Calculated properties

Formula & Case & Theory & Remark & Result \\
\hline
a Ga vacancy with added H near the interface of pseudomorphic Al0.25Ga0.75N on GaN(0001) & 4.2 Å into the Al0.25Ga0.75N from interface 1, the Ga face, (0001), of GaN against Al0.25Ga0.75N & HSE06 & one site in one model; the defect moves or rebonds away from this site; a broken-symmetry spin state; this method missed its lab check & thermodynamic charge transition level ε(+4/+1) referenced to the GaN valence band maximum 0.54 eV \\
V_Ga near the interface of SiO2 on the polar faces of GaN & 0.6 Å inside GaN from its Ga-polar (0001) interface with SiO2 (interface 1), bonded to 3 N and 1 O & r²SCAN & one site in one model; includes a wider rearrangement of the stack; not converged with the cell's size; the same calculation in HSE06 missed its lab check & thermodynamic charge transition level ε(+3/+1) referenced to the GaN valence band maximum 0.45 eV \\
interstitial O near the interface of HfO2 on GaN(0001) & 1.0 Å into the amorphous HfO2 from interface 1, the Ga face, (0001), of GaN against HfO2, bonded to 2 Ga + 1 N at charge +2, bonded to 1 Ga + 2 Hf at charge -2 & HISS & one site in one model; a metastable level in HSE06; the defect moves or rebonds away from this site; its depth differs with its charge; the same calculation in HSE06 missed its lab check & thermodynamic charge transition level ε(+1/0) referenced to the GaN valence band maximum 0.93 eV \\
Al vacancy in the interfacial region of pseudomorphic Al0.5Ga0.5N on GaN(0001) & Ga-polar (0001) GaN/Al0.5Ga0.5N interface 1, 4.1 Å into the Al0.5Ga0.5N, site with 4 N bonds & r²SCAN & one site in one model; the defect moves or rebonds away from this site; not converged with the cell's size; the same calculation in HSE06 missed its lab check & thermodynamic charge transition level ε(+3/0) referenced to the GaN valence band maximum 0.10 eV \\
vacant N site near the interface of Si3N4 on both polar faces of GaN & 6.0 Å inside GaN from interface 2, Si3N4/GaN on the (000-1) N face & HSE06 & one site in one model; this method missed its lab check & thermodynamic charge transition level ε(+3/+1) referenced to the GaN valence band maximum 0.32 eV; thermodynamic charge transition level ε(+1/0) referenced to the GaN valence band maximum 3.09 eV; thermodynamic charge transition level ε(0/-1) referenced to the GaN valence band maximum 3.19 eV \\
Ga vacancy-2H complex in the near-interface region of Al2SiO5 on GaN(0001) & 3.5 Å inside GaN from interface 1, Al2SiO5/GaN on the (0001) Ga face & HISS & one site in one model; a metastable level in HSE06; a broken-symmetry spin state; the same calculation in HSE06 missed its lab check & thermodynamic charge transition level ε(+1/0) referenced to the GaN valence band maximum 1.07 eV \\
interstitial oxygen close to the interface between Al2O3 and GaN(0001) & 0.0 Å into the GaN from interface 2, the N face, (000-1), of GaN against Al2O3, bonded to 3 Ga at charge +2, bonded to 3 Al at charge -2 & HSE06 & one site in one model; its depth differs with its charge; this method missed its lab check & thermodynamic charge transition level ε(0/-2) referenced to the GaN valence band maximum 1.67 eV; (0/-2) charge transition level below the CBM of GaN 1.54 eV; 0/-2 trap level above the valence band edge of amorphous Al2O3 3.11 eV; thermodynamic transition level (0/-2), energy below the conduction band minimum of amorphous Al2O3 2.33 eV \\